LaNi2Ga5 (Immm)
functional: DFT-r2SCAN
interband ε_2 at 0.5 eV: 40
interband ε_2 at 0.75 eV: 42
interband ε_2 at 1 eV: 32
interband ε_2 at 1.25 eV: 25
interband ε_2 at 1.5 eV: 24
interband ε_2 at 2 eV: 22

Sn6Au3La2 (I4mm)
functional: DFT-r2SCAN
interband ε_2 at 3 eV: 13
interband ε_2 at 5 eV: 5.8

Al3PtMg (P2_1/m)
functional: DFT-r2SCAN
interband ε_2 at 3 eV: 14
interband ε_2 at 5 eV: 5.2

ordered NiSb0.5As0.5 (Pbcm)
functional: DFT-r2SCAN
interband ε_2 at 3 eV: 8.6
interband ε_2 at 5 eV: 8.5

Sn4CuIr (I4/mcm)
functional: DFT-r2SCAN
interband ε_2 at 0.5 eV: 35
interband ε_2 at 0.75 eV: 27
interband ε_2 at 1 eV: 42
interband ε_2 at 1.25 eV: 41
interband ε_2 at 1.5 eV: 35
interband ε_2 at 2 eV: 32

Al2Ga5Mg4 (P2/m)
functional: DFT-r2SCAN
interband ε_2 at 0.5 eV: 184
interband ε_2 at 0.75 eV: 92
interband ε_2 at 1 eV: 62
interband ε_2 at 1.25 eV: 45
interband ε_2 at 1.5 eV: 36
interband ε_2 at 2 eV: 17

Au2PtMg3Y3 (P-62m)
functional: DFT-r2SCAN
interband ε_2 at 3 eV: 6.7
interband ε_2 at 5 eV: 5.9

AgTi2HfN (P4/mmm)
functional: DFT-r2SCAN
interband ε_2 at 3 eV: 11
interband ε_2 at 5 eV: 8.2